Simulation summary

Calculations on 1T-titanium diselenide (biaxial ε∥ = +1%, (0001) plane) with PBE+D3(BJ) yield a wavenumber of the lowest-lying optical phonon at the Brillouin zone centre (negative if imaginary) of 140.2 1/cm.
With DFT-PBEsol, we obtain for 14H-silicon carbide in P3m1, No. 156 (biaxial ε∥ = -2.4%, (0001) plane) a strain perpendicular to the (0001) plane of 0.565 %.
With vdW-DF-C09, we obtain for CdMnSSe in P3m1, No. 156 (spins antiparallel between neighbouring (0001) planes) a magnetization M of 0.00 μB per atom.
Calculations on ordered MgIn0.5Al1.5O4 in R-3m, No. 166 with SevenNet-l3i5 (machine-learned potential) (remark: without LO-TO splitting) yield a highest-frequency Γ mode without LO–TO splitting of 669 1/cm.